Q: What does the study of a defect (r2SCAN+rVV10, against HSE06's band edges) give for a P interstitial in Cu₂HgSiTe₃S (Cm)?
A: The energy of formation of the defect with the Fermi energy at the gap centre, in the growth limit that favours it is 1.87 eV and the interstitial formation energy at mid-gap (elemental reference) is 1.51 eV.

Q: What does the study of a defect (r2SCAN+rVV10, against HSE06's band edges) give for interstitial H in As4S3 (Pnma)?
A: The energy of formation of the defect with the Fermi energy at the gap centre, in the growth limit that favours it is 1.71 eV.

Task: estimate the the study of a defect (r2SCAN+rVV10, against HSE06's band edges) result for a Li atom occupying a Cd lattice site in Cd₄Te₃Se (Pmm2).
Answer: energy of formation of the defect with the Fermi energy at the gap centre, in the growth limit that favours it 0.29 eV

Q: What does the study of a defect (r2SCAN, against HSE06's band edges) give for a Pd atom occupying a B lattice site in SiB₃ (Imma)?
A: The energy of formation of the defect with the Fermi energy at the gap centre, in the growth limit that favours it is 3.83 eV.

Task: estimate the the study of a defect (r2SCAN, against HSE06's band edges) result for a N interstitial in chalcopyrite CdGeAs₂ (I4̄2d).
Answer: energy of formation of the defect with the Fermi energy at the gap centre, in the growth limit that favours it 3.34 eV and interstitial formation energy at mid-gap (elemental reference) 2.31 eV

Task: estimate the the study of a defect (r2SCAN+rVV10, against HSE06's band edges) result for a Co atom occupying a Ga lattice site in AgMg₂GaTe₄ (I4̄2m).
Answer: energy of formation of the defect with the Fermi energy at the gap centre, in the growth limit that favours it 0.68 eV

Task: estimate the the study of a defect (r2SCAN, against HSE06's band edges) result for a Sn atom occupying a Lu lattice site in fergusonite LuNbO₄ (C2/c).
Answer: energy of formation of the defect with the Fermi energy at the gap centre, in the growth limit that favours it 0.25 eV

Task: estimate the the study of a defect (r2SCAN, against HSE06's band edges) result for interstitial C in Mg5ZnN4 (Pmmn).
Answer: energy of formation of the defect with the Fermi energy at the gap centre, in the growth limit that favours it 3.10 eV and interstitial formation energy at mid-gap (elemental reference) 2.20 eV

Task: estimate the the study of a defect (r2SCAN, against HSE06's band edges) result for a Ti atom occupying a Cu lattice site in Cu₃PSe₂S₂ (Pmn2₁).
Answer: energy of formation of the defect with the Fermi energy at the gap centre, in the growth limit that favours it 2.66 eV and mid-gap defect formation energy minimised over sites and allowed chemical potentials 2.66 eV

Task: estimate the the study of a defect (r2SCAN+rVV10, against HSE06's band edges) result for V on Ga's site in AgGaTeS (Cc).
Answer: energy of formation of the defect with the Fermi energy at the gap centre, in the growth limit that favours it 1.16 eV

Q: What does the study of a defect (r2SCAN, against HSE06's band edges) give for a Pd atom occupying an Al lattice site in In₂AlN₃ (Cmc2₁)?
A: The energy of formation of the defect with the Fermi energy at the gap centre, in the growth limit that favours it is 5.55 eV.

Task: estimate the the study of a defect (r2SCAN, against HSE06's band edges) result for a Mg interstitial in AgCuHgGeTe₄ (I4̄).
Answer: energy of formation of the defect with the Fermi energy at the gap centre, in the growth limit that favours it 1.21 eV and interstitial formation energy at mid-gap (elemental reference) -0.78 eV

Q: What does the study of a defect (r2SCAN, against HSE06's band edges) give for a Ca interstitial in protoenstatite (MgSiO₃)?
A: The energy of formation of the defect with the Fermi energy at the gap centre, in the growth limit that favours it is 1.99 eV and the interstitial formation energy at mid-gap (elemental reference) is -1.03 eV.

Task: estimate the the study of a defect (r2SCAN, against HSE06's band edges) result for a P atom occupying a S lattice site in MgS (F4̄3m).
Answer: energy of formation of the defect with the Fermi energy at the gap centre, in the growth limit that favours it 1.62 eV

Q: What does the study of a defect (r2SCAN+rVV10, against HSE06's band edges) give for an Ag interstitial in m-GaTe?
A: The energy of formation of the defect with the Fermi energy at the gap centre, in the growth limit that favours it is 1.30 eV and the interstitial formation energy at mid-gap (elemental reference) is 1.30 eV.

Task: estimate the the study of a defect (r2SCAN, against HSE06's band edges) result for interstitial Al in MgZn2S3 (Cmc21).
Answer: energy of formation of the defect with the Fermi energy at the gap centre, in the growth limit that favours it 3.16 eV and interstitial formation energy at mid-gap (elemental reference) 2.87 eV